DFT results

According to DFT (PBEsol), randomly distributed substitutional S on Al sites in aluminum (No. 225) (2.9 for every 100 atomic sites of the perfect crystal) (remark: many defects may have changed form on relaxing) has a shortest S–S distance of 2.95 Å, a closest S···Al contact of 2.31 Å and a shortest Al–Al distance of 2.67 Å. At the DFT (PBEsol) level, randomly distributed substitutional S on N sites in zirconium mononitride (No. 225) (concentration 6% on the nitrogen sublattice, 2.9 per 100 sites overall) shows a shortest S–S distance of 3.06 Å, a closest S···N contact of 3.13 Å, a closest S···Zr contact of 2.39 Å, a shortest N–N distance of 3.10 Å, a closest N···Zr contact of 2.14 Å and a shortest Zr–Zr distance of 2.96 Å.